First-principles data

r2SCAN+rVV10 run on α-cristobalite SiO2(101) with an F coverage of 4.9 nm⁻², ligand transfer F* + HBr → Br* + HF, which hands Br to a top Si atom (originally bonded to 3 O and 1 F), 1.63 nm² supercell (remark: not checked against measurements) finished: binding energy of the reactant on the surface before reaction (negative if bound) = -0.23 eV, ΔE_rxn (separated reactants → separated products) = 0.61 eV, final-state energy before desorption, relative to the separated reactants = 0.38 eV, energy change on desorption of the gaseous product = 0.23 eV
HSE06-D3(BJ)//r2SCAN+rVV10 with a ωB97M-V cluster correction run on Si(111) terminated with one F per outermost Si atom, etch step ClF(g) → Cl (on the site's own Si) + F (on the site's own Si), with the surface's Si-Si (the named bond) and Si-F parted, and Si-F formed (the first reaction of ClF near the Si-Si back bond of (*Si)3SiF), 1.15 nm² supercell (remark: not checked against measurements) finished: binding energy of the reactant on the surface before reaction (negative if bound) = -0.10 eV, reaction energy relative to the separated reactants = -4.00 eV